{"formula": "low-density non-crystalline InGaZnO4 (mass density 4.75 g/cm³)", "case": "O atom (bonded to 2 In and 1 Ga; 3.41 Å from the defect) at an O vacancy holding two H (charge 0; as two H on metals; the missing O was bonded to 1 Ga and 2 Zn; nearest metals Ga at 1.8 Å, Zn at 2.0 Å, Zn at 2.8 Å, In at 2.9 Å and Ga at 3.7 Å)", "xc": "HSE06 on r2SCAN geometries", "remark": "such values missed their lab check; a learned potential made the glass; the sign means little, as η is near 1", "quadrupole coupling C_Q of ¹⁷O [MHz]": -4.19}